DFT results

r2SCAN gives the (100) surface plane of orthorhombic Ag$_{3}$Sb (silver antimonide) (space group Pmmn) (top layer Ag$_{3}$Sb, then Ag$_{3}$Sb) a surface relaxation Δz of the outer Ag atoms (relative to the slab center, outward positive) of -0.07 Å and a surface relaxation Δz of the outer Sb atoms (relative to the slab center, outward positive) of 0.09 Å.
r2SCAN+rVV10 predicts that the (001) surface plane of orthorhombic Cs$_{2}$MnSnTe$_{4}$ (cesium manganese tin telluride) (space group Fddd) (top layer Cs, then 2 Te) has a surface relaxation Δz of the outer Cs atoms (relative to the slab center, outward positive) of -0.02 Å.